compound & symmetry & case & method & remark & result \\
\hline
clean GaAs(110) & - & surface Ga atom (bonded to 3 As, and to N of the adsorbate; 0.2 Å below the adsorbate-free surface's top heavy atom) beside the adsorbed product of the step N2H4 → NHNH2* + H* (N2H4 dissociates at a bond to H), surface coverage 0.74 nm⁻² & PBEsol ΔSCF on r²SCAN+rVV10 geometries & its lab check passed, but had no case like this; its calibration, in a metal, may not carry over; the product may have lower forms & binding energy E$_{b}$ of the gallium 2p3/2 level with respect to the vacuum level of the surface without adsorbates (calibrated to one measured line) 1121.61 eV \\
polar orthorhombic (Pca21) Hf$_{0.25}$Zr$_{0.75}$O$_{2}$ with Si on 3.12% of the cation sites & - & cell and ions relaxed to zero stress, single Zr$_{24}$Hf$_{7}$SiO$_{64}$ SQS cell & HSE06 & not checked against measurements & Hill-averaged bulk modulus 191 GPa; shear modulus (Voigt–Reuss–Hill average) 97 GPa \\
Mo(110) covered by half a monolayer of O in 3-fold hollow sites with (2×1) periodicity & - & band of the in-plane vibration of H bonded to three Mo (mixed with the up-and-down vibration of H bonded to three Mo; the higher in wavenumber of 2 such; one mode per cell) at the reacting site after the step H2O → OH* + H* (H2O dissociates at a bond to H), 1.1 nm² surface cell & rev-vdW-DF2 & not checked against measurements; the product may have lower forms & out-of-plane IR intensity per cell 0.8 km/mol \\
CuAu-type InGaAs$_{2}$ & - & Zn–vacancy complex ($\mathrm{Zn_{Ga}}$–$\mathrm{Va_{As}}$), In and Ga in alternate (001) planes (the real alloy is mostly random), charge +2, atom: In with 3 As at 2.57 to 2.58 Å, 3.1 Å from the defect & r²SCAN ΔSCF & such values missed their lab check, which had only other elements; one k-point can split like atoms by about 0.3 eV; less sure, as charge may have moved towards the hole & In 3d XPS chemical shift relative to the defect-free host 0.98 eV; ΔE$_{B}$(In 3d) due to final-state effects (vs. the pristine host) -0.02 eV \\
F-43m ZnSe with [P_Se] = 1.4×10²¹ cm⁻³ (6.25% of Se sites) & - & periodic neutral impurities, r2SCAN lattice of the undoped host, spin-orbit coupling neglected & HSE06 on r²SCAN geometries & not checked against measurements & energy shift upon doping of the lowest component of the split valence band maximum -0.594 eV; VBM spectral weight (lowest split component) 8 %; valence band edge shift due to doping (second split component from the bottom) 0.214 eV; weight of the second-lowest split VBM level in the spectral function 90 % \\
gaseous Rh(acac) & - & name: (acetylacetonato)rhodium & B2GP-PLYP-D3(BJ)//ωB97X-D3(BJ) & not checked against measurements; a ground state's spin is unsure; this method's vertical and adiabatic electronic energies are in an impossible order, so at least one is poor & EA_vert 0.77 eV; EA_adiab 0.52 eV \\
the gas-phase protolysis RhF6 + HN(CH3)2 → Rh(N(CH3)2)F5 + HF & - & - & ωB97M-V//ωB97X-D3(BJ) & this method missed its lab check on activation energies; spin-contaminated & doublet TS enthalpy relative to isolated reactants (T = 298 K) -136.2 kJ/mol \\
cubic Mo$_{3}$Al & No. 223 & freestanding 0.97-nm-diameter nanowire oriented along the [100] direction, wire stoichiometry Al$_{6}$Mo$_{18}$, 24 atoms in the 1D unit cell & RPBE on rescaled r²SCAN geometries & functionals differ widely on its moments & N(E$_{F}$) 0.817 states/(eV atom) \\